First-principles data

Q: What does r²SCAN give for monoclinic Ir2CuZn (C2/m)?
A: The interband ε_2 at 3 eV is 14 and the interband ε_2 at 5 eV is 7.2.

Q: What does r²SCAN give for monoclinic Ag4In3Sn2 (C2/m)?
A: The interband ε_2 at 0.5 eV is 107, the interband ε_2 at 0.75 eV is 79, the interband ε_2 at 1 eV is 57, the interband ε_2 at 1.25 eV is 35, the interband ε_2 at 1.5 eV is 27 and the interband ε_2 at 2 eV is 18.

Q: What does r2SCAN+rVV10 give for tetragonal CaTeSe2 (P4/mmm)?
A: The interband ε_2 at 0.5 eV is 27, the interband ε_2 at 0.75 eV is 6.2, the interband ε_2 at 1 eV is 2.3, the interband ε_2 at 1.25 eV is 1.2, the interband ε_2 at 1.5 eV is 0.67 and the interband ε_2 at 2 eV is 0.25.

Q: What does r²SCAN give for tetragonal La2InSn9 (P4/mmm)?
A: The interband ε_2 at 3 eV is 12 and the interband ε_2 at 5 eV is 4.2.

Q: What does r²SCAN give for CaRuSb (P4/nmm)?
A: The interband ε_2 at 0.5 eV is 7.0, the interband ε_2 at 0.75 eV is 4.3, the interband ε_2 at 1 eV is 18, the interband ε_2 at 1.25 eV is 21, the interband ε_2 at 1.5 eV is 16 and the interband ε_2 at 2 eV is 12.

Task: estimate the r²SCAN result for MoNi2Rh (Pmm2).
Answer: interband ε_2 at 3 eV 29 and interband ε_2 at 5 eV 8.1

Task: estimate the r²SCAN result for orthorhombic CoPt2S4 (Imma).
Answer: interband ε_2 at 3 eV 10 and interband ε_2 at 5 eV 5.5

Q: What does r²SCAN give for tetragonal SmNi2Si2 (I4/mmm)?
A: The interband ε_2 at 0.5 eV is 57, the interband ε_2 at 0.75 eV is 36, the interband ε_2 at 1 eV is 19, the interband ε_2 at 1.25 eV is 14, the interband ε_2 at 1.5 eV is 12 and the interband ε_2 at 2 eV is 9.1.

Task: estimate the r²SCAN result for tetragonal MoRh3Zn2 (P4/mmm).
Answer: interband ε_2 at 0.5 eV 57, interband ε_2 at 0.75 eV 43, interband ε_2 at 1 eV 39, interband ε_2 at 1.25 eV 32, interband ε_2 at 1.5 eV 33 and interband ε_2 at 2 eV 27

Q: What does r²SCAN give for CaRh2Sn (Fm-3m)?
A: The interband ε_2 at 0.5 eV is 41, the interband ε_2 at 0.75 eV is 40, the interband ε_2 at 1 eV is 38, the interband ε_2 at 1.25 eV is 32, the interband ε_2 at 1.5 eV is 24 and the interband ε_2 at 2 eV is 12.

Task: estimate the r²SCAN result for MgInGa2 (P4/mmm).
Answer: interband ε_2 at 0.5 eV 96, interband ε_2 at 0.75 eV 122, interband ε_2 at 1 eV 76, interband ε_2 at 1.25 eV 52, interband ε_2 at 1.5 eV 32 and interband ε_2 at 2 eV 17

Q: What does r²SCAN give for monoclinic Y4Ni2AlGe4 (C2/m)?
A: The interband ε_2 at 3 eV is 14 and the interband ε_2 at 5 eV is 8.8.

Q: What does r²SCAN give for hexagonal Sc5Mg4 (P6_3/mcm)?
A: The interband ε_2 at 0.5 eV is 77, the interband ε_2 at 0.75 eV is 42, the interband ε_2 at 1 eV is 22, the interband ε_2 at 1.25 eV is 20, the interband ε_2 at 1.5 eV is 19 and the interband ε_2 at 2 eV is 16.

Task: estimate the r²SCAN result for Y2Pd5Au (Pbam).
Answer: interband ε_2 at 3 eV 20 and interband ε_2 at 5 eV 9.8

Q: What does r²SCAN give for tetragonal Ba2MgAu3Ge4 (P-4m2)?
A: The interband ε_2 at 3 eV is 12 and the interband ε_2 at 5 eV is 6.5.

Q: What does r²SCAN give for Y3HfGa12 (P4/mmm)?
A: The interband ε_2 at 0.5 eV is 137, the interband ε_2 at 0.75 eV is 48, the interband ε_2 at 1 eV is 28, the interband ε_2 at 1.25 eV is 25, the interband ε_2 at 1.5 eV is 34 and the interband ε_2 at 2 eV is 29.

Q: What does r²SCAN give for orthorhombic TiTaSi (Fddd)?
A: The interband ε_2 at 3 eV is 16 and the interband ε_2 at 5 eV is 9.4.

Task: estimate the r²SCAN result for monoclinic Sr2AgSi (P2_1/m).
Answer: interband ε_2 at 3 eV 8.9 and interband ε_2 at 5 eV 4.5

Q: What does r²SCAN give for tetragonal ScRu2Sn (P4/mmm)?
A: The interband ε_2 at 3 eV is 16 and the interband ε_2 at 5 eV is 15.

Q: What does r2SCAN+U give for cubic SrW4O12 (Im-3m)?
A: The interband ε_2 at 0.5 eV is 6.1, the interband ε_2 at 0.75 eV is 1.5, the interband ε_2 at 1 eV is 0.54, the interband ε_2 at 1.25 eV is 0.23, the interband ε_2 at 1.5 eV is 0.11 and the interband ε_2 at 2 eV is 0.04.

Task: estimate the r²SCAN result for tetragonal Ni5CuAl2 (I4/mmm).
Answer: interband ε_2 at 0.5 eV 42, interband ε_2 at 0.75 eV 42, interband ε_2 at 1 eV 55, interband ε_2 at 1.25 eV 52, interband ε_2 at 1.5 eV 40 and interband ε_2 at 2 eV 23

Q: What does r²SCAN give for monoclinic ScNb5C6 (C2/m)?
A: The interband ε_2 at 3 eV is 11 and the interband ε_2 at 5 eV is 13.

Task: estimate the r²SCAN result for hexagonal ThRhGa (P-62m).
Answer: interband ε_2 at 3 eV 16 and interband ε_2 at 5 eV 12

Q: What does r²SCAN give for orthorhombic Ti2TaGe6 (C222)?
A: The interband ε_2 at 0.5 eV is 41, the interband ε_2 at 0.75 eV is 33, the interband ε_2 at 1 eV is 31, the interband ε_2 at 1.25 eV is 26, the interband ε_2 at 1.5 eV is 29 and the interband ε_2 at 2 eV is 28.

Q: What does r²SCAN give for Nb2V4Si3C3 (C2/c)?
A: The interband ε_2 at 3 eV is 15 and the interband ε_2 at 5 eV is 13.

Q: What does r²SCAN give for cubic Hf2MnRu (Fm-3m)?
A: The interband ε_2 at 0.5 eV is 45, the interband ε_2 at 0.75 eV is 34, the interband ε_2 at 1 eV is 27, the interband ε_2 at 1.25 eV is 24, the interband ε_2 at 1.5 eV is 21 and the interband ε_2 at 2 eV is 18.

Q: What does r²SCAN give for monoclinic Sc2Ni2Ge (C2/c)?
A: The interband ε_2 at 0.5 eV is 76, the interband ε_2 at 0.75 eV is 49, the interband ε_2 at 1 eV is 37, the interband ε_2 at 1.25 eV is 25, the interband ε_2 at 1.5 eV is 22 and the interband ε_2 at 2 eV is 17.

Task: estimate the r²SCAN result for tetragonal ScTiCo (P4/nmm).
Answer: interband ε_2 at 3 eV 22 and interband ε_2 at 5 eV 6.9

Task: estimate the r²SCAN result for monoclinic Ru2SbTe3 (Pm).
Answer: interband ε_2 at 0.5 eV 14, interband ε_2 at 0.75 eV 5.3, interband ε_2 at 1 eV 6.6, interband ε_2 at 1.25 eV 8.0, interband ε_2 at 1.5 eV 12 and interband ε_2 at 2 eV 15

Q: What does r²SCAN give for tetragonal BaRu2Sn2B (P4/mmm)?
A: The interband ε_2 at 3 eV is 14 and the interband ε_2 at 5 eV is 6.9.

Task: estimate the r²SCAN result for tetragonal Y2GeS (I4_1/amd).
Answer: interband ε_2 at 0.5 eV 18, interband ε_2 at 0.75 eV 16, interband ε_2 at 1 eV 16, interband ε_2 at 1.25 eV 14, interband ε_2 at 1.5 eV 13 and interband ε_2 at 2 eV 9.9

Q: What does r²SCAN give for SrPd2P2 (P4/mmm)?
A: The interband ε_2 at 3 eV is 6.6 and the interband ε_2 at 5 eV is 6.9.